Computed values

Task: estimate the DFT-PBE result for TiVGe₄ in F222, No. 22 (+0.8% uniaxial strain along [100]).
Answer: maximum distance from Ti to its first-shell neighbors 2.892 angstrom and average strain perpendicular to the loading direction -0.139 %